Computed values

The (221) facet of Li$_2$CuSb [F$\bar{4}$3m, No. 216] was studied in r²SCAN+rVV10 (remark: may be polar), where its E$_{surf}$ equals 0.7 J/m². The (21$\bar{1}$) facet of P$_4$S$_{10}$ (phosphorus pentasulfide) [P$\bar{1}$, No. 2] was studied in r²SCAN+D4, where its E$_{surf}$ equals 0.1 J/m². Within r²SCAN, the (10-11) surface of KInO2 [R-3m] is found to have an E$_{surf}$ of 0.8 J/m². The (111) surface of Mn2FeB2 [P4/mbm] was studied in r²SCAN, where its E$_{surf}$ equals 2.9 J/m². Within r²SCAN, the (112) facet of TiNiSi-type ScRuSi is found to have an E$_{surf}$ of 1.8 J/m². The (111) surface of Mg2Zn3Sn6 [Cmcm] was studied in r²SCAN (remark: perhaps lowered by a distortion), where its E$_{surf}$ equals 0.4 J/m². Within r²SCAN+rVV10, the (102) facet of SbAs$_3$Te$_6$ [P2$_1$/m, No. 11] is found to have an E$_{surf}$ of 0.3 J/m². The (110) surface of TlGaTe2 [I4/mcm] was studied in r²SCAN+rVV10, where its E$_{surf}$ equals 0.3 J/m². Within r²SCAN, the (10-1) surface of Li3SbO4 [P2/c] is found to have an E$_{surf}$ of 0.9 J/m². The (11$\bar{2}$3) facet of PF$_5$ (phosphorus pentafluoride) [P6$_3$/mmc, No. 194] was studied in r²SCAN+rVV10, where its E$_{surf}$ equals 0.1 J/m². Within r²SCAN, the (001) facet of scheelite-type lead molybdate is found to have an E$_{surf}$ of 0.3 J/m². The (110) facet of Ti$_4$Cr$_2$Ge$_5$ [Ibam, No. 72] (NM calculation) was studied in GGA-PBEsol, where its E$_{surf}$ equals 1.7 J/m². Within r²SCAN, the (311) facet of Hf$_2$NbAl [Fm$\bar{3}$m, No. 225] (remark: perhaps lowered by a distortion) is found to have an E$_{surf}$ of 2.1 J/m². The (210) facet of Ag$_2$B$_2$Se$_3$S [C2, No. 5] was studied in r²SCAN, where its E$_{surf}$ equals 0.3 J/m². The (110) surface of Pd7Zn [Fm-3m] was studied in r²SCAN, where its E$_{surf}$ equals 1.7 J/m². Within r²SCAN, the (111) facet of Heusler Ni$_2$TaAl (NM calculation) is found to have an E$_{surf}$ of 2.3 J/m².